PBEsol on rescaled r²SCAN geometries gives the Al-Al pair (Al on Si's site) in NiSi [Pnma] (MnP type structure, 96-site supercell) (remark: not checked against measurements) a binding energy (most stable structure identified, positive for attraction and negative for repulsion) of 0.008 eV. r2SCAN gives B trapped at a vacancy of Ru in RuO2 [P42/mnm] (B next to 3 O) (remark: run without spin, though r2SCAN would give the crystal moments) a B Bader charge of 2.38 e and a V_Bader(B) of 1.6 Å³. ωB97X-D3(BJ) predicts that the gas-phase ligand exchange ScBr3 + SiH2I2 → ScBr2I + SiH2BrI has a r(Sc–Br) of the reacting bond in the first reactant of 2.41 Å, a Mayer bond order of the reacting Sc-Br bond in the first reactant of 1.12, a first reactant's Hirshfeld charge on scandium of 0.59 e, a bond distance d(Si–I) (reactant 2, reacting bond) of 2.41 Å, a Mayer bond order of the reacting Si-I bond in the second reactant of 1.18 and a q_Hirshfeld(Si) in reactant 2 of 0.24 e. HISS gives As on Ga's site in zinc-blende GaP [F-43m] (net spin 0 μB at charge 0 and 1 μB at charge -1) a ΔQ (0/-1) of 4.60 amu^½ Å and a largest shift in atomic position between the relaxed 0 and -1 charge states of 0.50 Å.